First-principles data

compound & symmetry & system & method & remark & directionally averaged hole effective mass (harmonic mean) [mₑ] \\
\hline
rhombohedral InGaMgO4 & #160 & (0001)-plane biaxial strain: +1.6% & r²SCAN & doubtful & 2.624 \\